Simulation summary

According to GGA-PBEsol, a (10-11) thin film of Rb2HfCl6 (≈12-Å-thick layer, film plane {111} in the underlying cubic frame) has an EA of 2.73 eV. At the HSE level, a nanosheet of Mo3S5Te (remark: doubtful) shows an EA of 3.48 eV. At the GGA-PBEsol level, Ra2PbTeO6(110) (space group #225) (film thickness 9.2 Å) shows an EA of 3.99 eV. At the rVV10 level, a nanosheet of As2O3 (space group #4) (layer number N = 1) shows an EA of 2.64 eV.